DFT results

Crystal & System & Theory & Remark & Result \\
\hline
NH3-induced Si–Si bond scission in the silicon model cluster Si(SiH3)2(OH)–SiH3 in the aqueous phase & 3 extra explicit H2O, [etchant] = 1 M, associative pathway & ωB97M-V/SMD//B3LYP-D4 & this method missed its lab check & electronic energy of the pre-reaction complex with respect to the separated reactants -40.2 kJ/mol; first-intermediate (adduct) electronic energy relative to the free reactants -8.6 kJ/mol; ΔE_elec of INT2 (bond broken, new group on the center) vs. separated reactants 43.5 kJ/mol; ΔE_el of the H-transfer transition state TS3 vs. separated reactants 53.7 kJ/mol; electronic energy of the product complex relative to the isolated reactants -98.0 kJ/mol \\
combined attack of H3PO4(aq) and H3O⁺(aq) that cleaves the Si–N bond in silicon nitride modeled as the cluster SiH(OH)2-NHSiH3 & associative reaction path, 1 M etchant as a preformed complex, 3 added explicit waters & ωB97M-V/SMD//B3LYP-D4 & this method missed its lab check & electronic energy of the pre-reaction complex with respect to the separated reactants -57.9 kJ/mol; TS1 electronic energy relative to infinitely separated reactants (Si-O bond forming, H transferring) -44.7 kJ/mol; adduct-intermediate electronic energy measured from the reactants at infinite separation -76.9 kJ/mol; electronic energy change from the isolated reactants to transition state 2 (Si-N bond dissociation) -65.1 kJ/mol; electronic energy of the product complex relative to the isolated reactants -124.3 kJ/mol \\
reaction in which OH⁻ cleaves the Hf–N bond of Hf(OH)3-NH2, a model fragment of an oxidised hafnium nitride surface, in an aqueous medium & 3 extra explicit H2O, [etchant] = 1 M, hydrolysis pathway & ωB97M-V/SMD//B3LYP-D4 & this method missed its lab check; includes the metal's uptake of water; the metal may hold too few waters & electronic energy of the pre-reaction complex with respect to the separated reactants -228.6 kJ/mol; transition-state electronic energy for Hf–N bond cleavage relative to separated reactants -188.0 kJ/mol; electronic energy of the product complex relative to the isolated reactants -214.3 kJ/mol \\
Si-O scission of Si(C(CH3)3)(OH)2-OSiH3 by HF + H3O⁺, aqueous phase, low-k or silane-monolayer cluster model & associative reaction path, 1 M etchant as a preformed complex, 3 added explicit waters & ωB97M-V/SMD//B3LYP-D4 & this method missed its lab check & electronic energy of the pre-reaction complex with respect to the separated reactants -48.9 kJ/mol; electronic energy of TS1 (Si–F bond formation and 3 H transfers) relative to the separated reactants 5.1 kJ/mol; first-intermediate (adduct) electronic energy relative to the free reactants -43.9 kJ/mol; electronic energy change from the isolated reactants to transition state 2 (hydrogen transfer) -11.5 kJ/mol; electronic energy of the addition intermediate Int2 relative to the separated-reactant asymptote -19.0 kJ/mol; ΔE_el of the H-transfer transition state TS3 vs. separated reactants -14.7 kJ/mol \\
the aqueous cleavage of the Si-O bond of Si(OSiH3)3-OH (a cluster model of SiO2) by water (helped by HF) & 3 further explicit waters, etchant at 1 mol/L, associative path & ωB97M-V/SMD//B3LYP-D4 & this method missed its lab check & electronic energy of the pre-reaction complex with respect to the separated reactants -40.7 kJ/mol; electronic energy of TS1 (Si–O bond formation and 3 H transfers) relative to the separated reactants 18.5 kJ/mol; adduct-intermediate electronic energy measured from the reactants at infinite separation -12.6 kJ/mol; electronic energy change from the isolated reactants to transition state 2 (Si-O bond dissociation) -9.3 kJ/mol; electronic energy of the product complex relative to the isolated reactants -39.6 kJ/mol \\
hydrolysis of the Ge–Si bond in the SiGe cluster model Ge(OH)F2-SiH3 by H2O in aqueous solution & pure water, 3 explicit water molecules added, via the associative pathway & ωB97M-V/SMD//B3LYP-D4 & this method missed its lab check & electronic energy of the pre-reaction complex with respect to the separated reactants -37.5 kJ/mol; TS1 electronic energy relative to infinitely separated reactants (Ge-O bond forming, H transferring) -2.6 kJ/mol; adduct-intermediate electronic energy measured from the reactants at infinite separation -35.8 kJ/mol; electronic energy ΔE_el of the second TS (H transfer with rupture of the Ge–Si bond) referenced to the infinitely separated reactants 148.2 kJ/mol; electronic energy of the product complex relative to the isolated reactants -42.2 kJ/mol \\
aqueous oxidation of the Si-Si bond of SiH-Si at a corner of a ten-atom cage cut from silicon and capped with H, as on a (111) face (a cluster model of silicon) by H2SO5 & 3 more explicit waters, c(etchant) = 1 mol/L, etchant preassembled, oxidation in one step & ωB97M-V/SMD//B3LYP-D4 & this method missed its lab check & electronic energy of the pre-reaction complex with respect to the separated reactants -25.1 kJ/mol; electronic energy of the transition state relative to the separated reactants (2 Si-O bonds form, Si-Si breaks, O-O breaks and 2 H transfers) 92.9 kJ/mol; electronic energy of the product complex relative to the isolated reactants -506.6 kJ/mol \\
aqueous cleavage of the Si-O bond of Si(CH3)2-O in the ring Si(CH3)2O(SiH2O)3 (a cluster model of a low-k organosilicate) by water & extra explicit H2O: 3, medium: pure water, mechanism: direct with no adduct & ωB97M-V/SMD//B3LYP-D4 & this method missed its lab check & electronic energy of the pre-reaction complex with respect to the separated reactants -33.3 kJ/mol; electronic energy of the transition state relative to the separated reactants (Si-O forms, Si-O breaks and 4 H transfers) 77.2 kJ/mol; electronic energy of the product complex relative to the isolated reactants -22.3 kJ/mol \\
H3PO4-mediated Si–N bond hydrolysis in SiF3–NHBH2 (SiBN cluster model) in water & 3 extra explicit H2O, [etchant] = 1 M, associative pathway & ωB97M-V/SMD//B3LYP-D4 & this method missed its lab check & electronic energy of the pre-reaction complex with respect to the separated reactants -29.9 kJ/mol; first-intermediate (adduct) electronic energy relative to the free reactants -38.5 kJ/mol; electronic energy change from the isolated reactants to transition state 2 (hydrogen transfer) -38.0 kJ/mol; electronic energy of the addition intermediate Int2 relative to the separated-reactant asymptote -42.7 kJ/mol; ΔE_el of the H-transfer transition state TS3 vs. separated reactants 5.9 kJ/mol; E_el(INT3, adduct) − E_el(separated reactants) -38.8 kJ/mol \\
water-phase oxidation of Si-H in SiH(NH2)2-H, a model cluster for hydrogen-rich nitride or for polysilazane, by H2O2 & with 3 extra water molecules treated explicitly, 1 mol L⁻¹ etchant, oxidation via a multistep mechanism & ωB97M-V/SMD//B3LYP-D4 & this method missed its lab check & electronic energy of the pre-reaction complex with respect to the separated reactants -37.4 kJ/mol; electronic energy of TS1 (Si–O bond formation and 2 H transfers) relative to the separated reactants 10.5 kJ/mol; first-intermediate (adduct) electronic energy relative to the free reactants -14.4 kJ/mol; ΔE(TS2, 2 H transfers) relative to separated reactants -14.3 kJ/mol; electronic energy of the addition intermediate Int2 relative to the separated-reactant asymptote -77.4 kJ/mol; electronic energy of the third transition state relative to the separated reactants, Si-O forms and H transfer -33.9 kJ/mol \\
Si–N bond cleavage by water, assisted by acetic acid, in the aqueous phase for the silicon nitride cluster Si(NH2)3–N(SiH3)2 & 3 extra explicit H2O, [etchant] = 1 M, associative pathway & ωB97M-V/SMD//B3LYP-D4 & this method missed its lab check & electronic energy of the pre-reaction complex with respect to the separated reactants -56.9 kJ/mol; first-intermediate (adduct) electronic energy relative to the free reactants -71.9 kJ/mol; electronic energy change from the isolated reactants to transition state 2 (hydrogen transfer) -69.9 kJ/mol; electronic energy of the addition intermediate Int2 relative to the separated-reactant asymptote -70.6 kJ/mol; ΔE_el of the H-transfer transition state TS3 vs. separated reactants -54.3 kJ/mol; E_el(INT3, adduct) − E_el(separated reactants) -70.5 kJ/mol \\
the aqueous cleavage of the Hf-O bond of Hf(OH)F2-OHf(OH)3 (a cluster model of HfO2) by water & 3 further explicit waters, in pure water, hydrolysis & ωB97M-V/SMD//B3LYP-D4 & this method missed its lab check; includes the metal's uptake of water; the metal may hold too few waters; forms with a further bridge, which can be much lower, were left out & electronic energy of the pre-reaction complex with respect to the separated reactants -185.9 kJ/mol; transition-state electronic energy for Hf–O bond cleavage relative to separated reactants -124.9 kJ/mol; electronic energy of the product complex relative to the isolated reactants -140.4 kJ/mol \\